Q: What does r2SCAN meta-GGA give for Mg$_2$Ta$_3$O$_8$ (space group C2/m)?
A: The V/N is 11.8 Å³/atom.

Task: estimate the EAM (force field) result for Co5Pd4Ni (space group P3m1) (-2% uniaxial strain along [1-100]).
Answer: V/N 12.7 Å³/atom

Task: estimate the r2SCAN meta-GGA result for Sc$_2$Zr$_3$N$_4$ (space group P$\bar{3}$m1).
Answer: V/N 13.2 Å³/atom

Q: What does MACE-MPA-0 (machine-learned potential) give for Ta$_2$AgCo$_3$Ni$_2$ (space group Cmmm)?
A: The V/N is 13.0 Å³/atom.

Task: estimate the r2SCAN meta-GGA result for Ni$_3$O (space group P6$_3$22) (remark: doubtful).
Answer: V/N 10.4 Å³/atom

Q: What does HSE06+D3 give for C7H7IN2Se (space group P-1) (at 2 GPa)?
A: The V/N is 11.5 Å³/atom.

Task: estimate the r2SCAN meta-GGA result for Nb$_5$V$_2$ (space group I4/mmm).
Answer: V/N 16.7 Å³/atom

Task: estimate the rev-vdW-DF2 result for LiHTe (space group Pmc2$_1$).
Answer: V/N 22.8 Å³/atom